Calculated properties

[LC-ωPBE-D3(BJ)/SMD//B3LYP-D4] oxidation of Si(SiH3)3-SiH3 (a cluster analogue of silicon) at its Si-Si linkage by H2O2 plus HF in aqueous media, 3 additional explicit water molecules, 1 M preassociated etchant, stepwise oxidation (remark: this method missed its lab check): Gibbs free energy of the product complex relative to the separated reactants at 25 °C = -437.5 kJ mol⁻¹
[r2SCAN-D4/SMD//B3LYP-D4] the aqueous cleavage of the Si-Ge bond of Si(GeH3)(OH)F-GeH3 (a cluster model of SiGe) by water, 3 further explicit waters, in pure water, associative path (remark: this method missed its lab check): Gibbs free energy of the product complex relative to the separated reactants at 25 °C = -84.5 kJ mol⁻¹
[ωB97M-V/C-PCM//B3LYP-D4] aqueous-phase scission of the aluminum–oxygen bond in Al(OH)F(H2O)-OAl(OH)2(H2O) (a molecular model for Al2O3) by the HF2⁻ ion, 3 added explicit waters, c(etchant) = 1 mol/L, via initial addition of the new group to the metal (remark: this method missed its lab check; includes the metal's uptake of water; the metal may hold too few waters; forms with a further bridge, which can be much lower, were left out): Gibbs free energy of the product complex relative to the separated reactants at 25 °C = -92.9 kJ mol⁻¹
[r2SCAN-D4/SMD//B3LYP-D4] oxidation of the Si–Ge bond in SiGe (modeled by the cluster SiH(OH)2-GeH3) by H2O2 combined with HCl in aqueous solution, 3 additional explicit water molecules, 1 M preassociated etchant, stepwise oxidation (remark: this method missed its lab check): Gibbs free energy of the product complex relative to the separated reactants at 25 °C = -468.7 kJ mol⁻¹
[r2SCAN-D4/SMD//B3LYP-D4] the aqueous cleavage of the Si-O bond of SiF3-OSi(OH)3 (a cluster model of SiO2) by acid hydrolysis with H3O⁺, 1 further explicit water, etchant at 1 mol/L, associative path (remark: this method missed its lab check; with so few waters the separated reactants lie too high, so the etchant seems too reactive): Gibbs free energy of the product complex relative to the separated reactants at 25 °C = 53.9 kJ mol⁻¹
[ωB97M-V/SMD//B3LYP-D4] Si-Si cleavage reaction between F⁻(aq) and the Si(SiH3)F2-SiH3 cluster model of silicon, 2 extra explicit H2O, [etchant] = 1 M, associative pathway (remark: this method missed its lab check): Gibbs free energy of the product complex relative to the separated reactants at 25 °C = -145.2 kJ mol⁻¹
[LC-ωPBE-D3(BJ)/SMD//B3LYP-D4] the aqueous cleavage of the Si-Si bond of SiH(NH2)2-SiH3 (a cluster model of silicon-rich nitride) by F⁻, 3 further explicit waters, etchant at 1 mol/L, associative path (remark: this method missed its lab check): Gibbs free energy of the product complex relative to the separated reactants at 25 °C = -64.7 kJ mol⁻¹
[LC-ωPBE-D3(BJ)/SMD//B3LYP-D4] aqueous hydrolysis of the Si–N bond in the silicon nitride cluster model Si(NH2)3–N(SiH3)2, assisted by acetic acid, 3 extra explicit H2O, [etchant] = 1 M, associative pathway (remark: this method missed its lab check): Gibbs free energy of the product complex relative to the separated reactants at 25 °C = -85.6 kJ mol⁻¹
[LC-ωPBE-D3(BJ)/SMD//B3LYP-D4] OH⁻-induced cleavage of the Si-C bond of SiF3-CH2NH2 in water (cluster model of an as-deposited or plasma-treated low-k film), 3 extra explicit H2O, [etchant] = 1 M, associative pathway (remark: this method missed its lab check): Gibbs free energy of the product complex relative to the separated reactants at 25 °C = -168.4 kJ mol⁻¹
[ωB97M-V/C-PCM//B3LYP-D4] OH⁻-induced Si–Si cleavage of Si(SiH3)2(OH)-SiH3 in water (cluster model for Si), 6 extra explicit H2O, [etchant] = 1 M, associative pathway (remark: this method missed its lab check): Gibbs free energy of the product complex relative to the separated reactants at 25 °C = -97.6 kJ mol⁻¹
[ωB97M-V/C-PCM//B3LYP-D4] HCl-mediated splitting of the Hf–O bond in the Hf(OSiH3)2(OH)-OSiH3 cluster model of hafnium silicate in aqueous media, extra explicit H2O: 3, etchant: 1 mol/L, preassociated, pathway: metal binds incoming ligand first (remark: this method missed its lab check; includes the metal's uptake of water; the metal may hold too few waters; forms with a further bridge, which can be much lower, were left out): Gibbs free energy of the product complex relative to the separated reactants at 25 °C = -79.2 kJ mol⁻¹
[r2SCAN-D4/SMD//B3LYP-D4] aqueous-phase reaction Si(OH)3-Si(SiH3)(GeH3)2 + HF2⁻ (Si–Si cleavage, SiGe cluster model), 3 extra explicit H2O, [etchant] = 1 M, associative pathway (remark: this method missed its lab check): Gibbs free energy of the product complex relative to the separated reactants at 25 °C = -98.5 kJ mol⁻¹